Crystal, Symmetry, Case, Functional, Remark, Result, lab value
"lead(II,IV) oxide", P4₂/mbc, "point defect In_Pb (6-fold site), 1 out of 12", LDA, -, calculated maximum gap around the Fermi energy 1.232 eV; calculated energy gap between occupied and unoccupied states 0.000 eV, Pb3O4 (P42/mbc): band gap = 2.1 eV (n-type)
TiVInC, P3̄m1, "point defect Zn_In, 1 out of 8", r2SCAN, -, density of states within about 0.4 eV of the Fermi energy 0.498 states/eV per atom, -
InGa₂Te₃, C2/m, "2D slab, layer count 2", HSE06+D3, -, valence band maximum below the vacuum level 5.42 eV, -
Hf₂In₅, -, "thin film exposing the (100) face, ca. 10 Å thick", r2SCAN, -, density of states within about 0.2 eV of the Fermi energy 0.652 states/eV per atom, -
SrMg₃La₂(110) surface, P4/mmm, d_slab = 8.4 Å, PBEsol, -, specific surface energy 0.75 J m-2, -
BaCaSn(001) surface, Pnma, d_slab = 14.3 Å, HSE03, -, calculated Eg 0.55 eV, -
Sn4OF6, P212121, "(001) surface, 8.0 Å film", HISS+SOC, -, calculated smallest direct gap 5.099 eV, -
Sr3PtPd8, C2/m, "neutral Sr interstitial, 36-atom cell", PBEsol, -, density of states within about 0.4 eV of the Fermi energy 0.587 states/eV per atom, -
Sr₄CaCdN₂Bi₂, P4/mmm, -, HSE06, -, atomic volume 26.1 A^3/atom, -
Pt₃Ti₂NiAl₉, R3, -, LAK, -, calculated Eg 0.00 eV, -
CdHg3Te4, Pmn21, "Ag substituting for Hg (site 2 of 2), 1 in 12", HSE06, -, calculated maximum gap around the Fermi energy 0.412 eV; calculated energy gap between occupied and unoccupied states 0.000 eV, -
ilmenite-type lithium niobate, -, -, evGW0@r²SCAN, -, calculated maximum gap around the Fermi energy 6.155 eV; calculated energy gap between occupied and unoccupied states 6.155 eV, LiNbO3 (R3c): band gap = 4.0 eV (approximate value)
orthorhombic ZnSiN2, Pna21, "Ru substituting for Zn, 25% Ru", PBE0, -, total magnetic moment per cell 2 Bohr magnetons; largest local magnetic moment (spin contribution) 1.287 Bohr magnetons, -
SrLaAu₃(110) surface, Cmcm, d_slab = 7.9 Å, r²SCAN+SOC, -, density of states within about 0.2 eV of the Fermi energy 0.562 states/eV per atom, -
ZnHfN₂, I4̄2d, -, EV93, -, calculated smallest direct gap 3.002 eV, -
ScHf5N6, C2/m, "P substituting for N (site 1 of 2), 1 in 18", r2SCAN, -, unit cell dimension a 5.587 angstrom; cell length b 9.691 angstrom; length of lattice vector c 5.581 angstrom; average of the 6 shortest interatomic distances from the doping site 2.405 angstrom; volume change per atom 2.999 %, -
Mg2CdTe3, Cc, "(010) surface, 13.7 Å film", HSE06, -, mean distance to the closest neighbouring atom 2.770 angstrom; separation of the film's two opposite outermost atomic planes 11.83 angstrom; closest atom–atom distance 2.729 angstrom, -
VRu4Ge3, I4/mmm, "neutral Ru vacancy, 32-atom cell, from the pure elements", r²SCAN+rVV10, -, formation energy 1.00 eV, -
TiZr₂TaSe₈, C2/m, "point defect V_Se⁰ (site 3 of 4), 24 atoms per supercell, pure elements as reference", PET-OMat-S (machine-learned potential), doubtful: it includes the strain energy of another functional's geometry, formation energy 2.51 eV, -
lead(II) sulfide, P2₁/m, "point defect Al_Pb (6-fold site), 1 out of 16", r2SCAN, -, substitution energy -0.41 eV, -
Ta₂WVS₈, P6̄m2, "point defect Bi_Ta, 1 out of 6", TM, doubtful: it includes the strain energy of another functional's geometry, substitution energy 5.12 eV, -
NbW₂AlN₄, P3m1, -, PET-OMat-S (machine-learned potential), without LO-TO splitting, top zone-centre optical mode 807 cm^-1, -
TaV₂Ge₆, C222, -, r2SCAN, -, unit cell dimension a 4.869 angstrom; cell length b 8.377 angstrom; length of lattice vector c 6.624 angstrom, -
In₂SeS, Pmn2₁, -, r²SCAN+D4, doubtful: it relaxed to a cell whose proportions differ from the given one's by over 8%, atomic volume 25.5 A^3/atom, -